{"formula": "gas-phase reaction Al(iPr-amd)3 + H2O → Al(OH)(iPr-amd)2 + HiPr-amd", "case": "iPr-amd: N,N'-diisopropylacetamidinato", "xc": "transition-state theory on r2SCAN-D4//PBE0-D3(BJ)", "remark": "not checked against measurements; the barrier from the reactants' complex may be much higher", "log10 of the pseudo-first-order rate coefficient (s⁻¹) at 200 °C under 100 Pa of the co-reactant": -2.8, "log10 of the pseudo-first-order rate coefficient (s⁻¹) at 300 °C under 100 Pa of the co-reactant": -1.9, "log10 of the pseudo-first-order rate coefficient (s⁻¹) at 400 °C under 100 Pa of the co-reactant": -1.3}
{"formula": "gas-phase reaction Rh(Me-amd)(CO)2 + H2 → RhH(CO)2 + HMe-amd", "case": "Me-amd: N,N'-dimethylacetamidinato", "xc": "transition-state theory on ωB97M-V//PBE0-D3(BJ)", "remark": "not checked against measurements; the saddle lies below the separated products; a lower saddle may have been missed; oxidative addition wasn't searched", "log10 of the pseudo-first-order rate coefficient (s⁻¹) at 400 °C under 100 Pa of the co-reactant": -2.0}
{"formula": "the gas-phase reaction IrCl3 + NH3 → IrCl2(NH2) + HCl", "xc": "transition-state theory on CCSD(T)//PBE0-D3(BJ)", "remark": "not checked against measurements; the program warned about an electronic state; a large T1 diagnostic; the products need a change of spin; the barrier from the reactants' complex may be much higher", "log10 of the pseudo-first-order rate coefficient (s⁻¹) at 200 °C under 100 Pa of the co-reactant": 1.5, "log10 of the pseudo-first-order rate coefficient (s⁻¹) at 300 °C under 100 Pa of the co-reactant": 1.8, "log10 of the pseudo-first-order rate coefficient (s⁻¹) at 400 °C under 100 Pa of the co-reactant": 2.0}
{"formula": "gas-phase reaction Y(Me-amd)3 + H2O → Y(OH)(Me-amd)2 + HMe-amd", "case": "Me-amd: N,N'-dimethylacetamidinato", "xc": "transition-state theory on ωB97M(2)//PBE0-D3(BJ)", "remark": "not checked against measurements; the saddle lies below the separated products; the reactants first form a complex; the barrier from the reactants' complex may be much higher", "log10 of the pseudo-first-order rate coefficient (s⁻¹) at 400 °C under 100 Pa of the co-reactant": 6.4}
{"formula": "gas-phase reaction Sc(OMe)3 + NH3 → Sc(NH2)(OMe)2 + MeOH", "xc": "transition-state theory on PBE0-D3(BJ)", "remark": "not checked against measurements; the saddle lies below the separated products; the reactants first form a complex; the barrier from the reactants' complex may be much higher", "log10 of the pseudo-first-order rate coefficient (s⁻¹) at 200 °C under 100 Pa of the co-reactant": -0.1, "log10 of the pseudo-first-order rate coefficient (s⁻¹) at 300 °C under 100 Pa of the co-reactant": 1.4}